First-principles data

With PBE, we obtain for a nitrogen-on-oxygen substitution (next to 2 Ti) in Ba2TiTaO6 (Cmmm) (1 in 18) (remark: doubtful: it includes the strain energy of another functional's geometry) a substitution energy of 2.9 eV. With LDA, we obtain for a zirconium-on-yttrium substitution (6-fold site) in Y4As2S3 (P-6m2) (1 in 12) a substitution energy of 1.1 eV. With SevenNet-0 (machine-learned potential), we obtain for a niobium-on-molybdenum substitution (site 3 of 3) in Ti3Mo3Al2C4 (P3m1) (1 in 12) a substitution energy of -0.4 eV. Calculations on a substitutional rubidium dopant in body-centered cubic K (1 in 32) with PBE+D3(BJ) (remark: doubtful: it includes the strain energy of another functional's geometry) yield a substitution energy of 0.0 eV.